First-principles data

With r²SCAN with independent particles and HSE06's gap, where absorption reaches 1 per μm, we obtain for ZrTi3O8 [P2/c] (gap: HSE06, wavelength: 589, thickness: 500) (remark: by direct transitions alone, 0.15 eV above the indirect gap) a threshold energy hν for an absorption coefficient of 1 per micron of 4.79 eV. With strained cells' levels (r²SCAN, without spin-orbit coupling), we obtain for CuCdAuSiTe4 [I-4] (temperature: 600, bands: hse06, carriers: electrons, doping: 19) an electron deformation potential of 6.3 eV. With r²SCAN+rVV10, we obtain for Sb2Te2S [R-3m, no. 166] a bulk elastic modulus of 32 GPa. Calculations on Rb6ZnTl6Ge6 (rubidium zinc thallium germanide) [R-3, no. 148] with GGA-PBEsol yield a formation energy per atom of -0.05 eV/atom. With G₀W₀@r²SCAN, before the exciton, we obtain for BC20BrF14 [P-1] a calculated G₀W₀ quasiparticle gap (excitonic effects neglected) of 4.05 eV. Calculations on Sr2AuO3 (strontium gold oxide) [C2/m, no. 12] with r²SCAN with independent particles and HSE06's gap yield a spread in the absorption edge across light polarizations of 1.00 eV, an IPA optical dielectric constant of 5.68, a theoretical maximum solar cell efficiency for a film 500 nm thick of 13.6 % and an abs. coeff. (589 nm) of 0.00 per μm. With phonons alone in r²SCAN, at 300 K, we obtain for Zr2NbBeB5 (zirconium niobium beryllium boride) [Amm2, no. 38] an electron MFP at 300 K from r²SCAN of 33.0 nm. Calculations on Ni3GaGe2 (nickel gallium germanide) [P6/mmm, no. 191] with r²SCAN yield a crystal density of 7.82 g/cc, an energy of cohesion of 4.40 eV/atom and a density of states at the Fermi energy of 0.34 per eV per atom. With r²SCAN, we obtain for the (010) facet of Cs9AuO (cesium gold oxide) [Cmmm, no. 65] a surface energy per unit area of 0.06 J/m2. Calculations on RbBeP (rubidium beryllium phosphide) [Pnma, no. 62] (temperature: 300) with r²SCAN+rVV10 yield a lattice thermal conductivity along the most conductive direction at 300 K (BTE, r2SCAN) of 9.55 W/(m K), an isotopically pure average lattice thermal conductivity at 300 K (r2SCAN, BTE) of 3.87 W/(m K), a four-phonon scattering fraction for heat-carrying modes at 300 K from the Boltzmann transport equation with r2SCAN of 17.0 %, a MFP below which phonons contribute 50% of κ_lat at 300 K (r²SCAN, BTE) of 10.1 nm, a lattice contribution to the thermal conductivity along a at 300 K (Boltzmann transport, r2SCAN functional) of 0.99 W/(m K) and a lattice thermal conductivity along the b axis at 300 K (BTE, r2SCAN) of 9.55 W/(m K). Calculations on the (041) facet of intermetallic Li2BaIr [Cmcm, no. 63] with r²SCAN+rVV10 yield a surface energy per unit area of 0.47 J/m2. Calculations on intermetallic Mn3CoNi2 [P-3m1, no. 164] with r²SCAN yield a net magnetization of 2.33 μ_B/atom.